First-principles data

crystal	system	functional	remark	result
OH-terminated m-HfO2(-111) (terminal OH: 2.3 nm⁻², bridging OH: 2.3 nm⁻²)	N atom (in C8H24N4Ta; bonded to 2 C and Ta; one of 3 alike) of the adsorbed product of the step O-H* + Ta(NMe2)5 → O-Ta(NMe2)4* + HNMe2, θ = 0.76 nm⁻²	r2SCAN+rVV10	the product may have lower forms	shortest N–C bond length 1.45 Å; longest N–C bond 1.46 Å; N–Ta bond length 2.04 Å; height along the surface normal, measured from the adsorbate-free slab's topmost heavy atom 2.7 Å
a-GaZnO (Ga:Zn = 5:1)	O atom (neighbours Ga at 1.88 Å (which has 4 O), Ga at 1.94 Å (3 O), Ga at 1.94 Å (5 O), Zn at 2.47 Å (5 O); 2.66 Å from the defect) at interstitial H (charge -1; as H on metal; nearest metals Ga at 1.5 Å, Zn at 2.1 Å, Ga at 2.5 Å, Ga at 2.8 Å and Ga at 2.9 Å)	r2SCAN ΔSCF	not checked against measurements; a learned potential made the glass; usually not the lowest form at this charge; without the cell's charged background, about 0.2 eV higher per unit of positive charge	E_B(O 1s) − ⟨E_B(O 1s, defect-free film)⟩ 0.21 eV